Calculated properties

r2SCAN-L run on NiNbP2 (P63/mmc) finished: average DOS within approximately ±0.4 eV of the Fermi level = 0.418 states/eV per atom
DFT-r2SCAN run on tantalum digermanide (P3212), neutral tantalum vacancy (V_Ta), 27-atom cell finished: average DOS within approximately ±0.4 eV of the Fermi level = 0.315 states/eV per atom
DFT-PBEsol run on B5N4P (I-4m2) (remark: doubtful: the average over energy may be far from the value at the Fermi level itself, and can even change the other way) finished: average DOS within approximately ±0.4 eV of the Fermi level = 0.021 states/eV per atom
SG4 run on Y3RhIn2Al3 (P31m), silicon atom occupying an aluminum lattice site (Si_Al), 1 in 9 finished: average DOS within approximately ±0.4 eV of the Fermi level = 0.393 states/eV per atom
LAK run on Ti4C3N (Pm-3m) finished: average DOS within approximately ±0.4 eV of the Fermi level = 0.223 states/eV per atom
DFT-HSE06 run on Mg4Ta3TiN8 (R-3m) finished: average DOS within approximately ±0.4 eV of the Fermi level = 0.213 states/eV per atom
DFT-r2SCAN run on La2Ni4GeP3 (Cmm2), Sb substituting for P (site 3 of 3), 1 in 9 finished: average DOS within approximately ±0.4 eV of the Fermi level = 0.462 states/eV per atom
DFT-r2SCAN run on NiAs-type niobium monosulfide finished: average DOS within approximately ±0.4 eV of the Fermi level = 0.607 states/eV per atom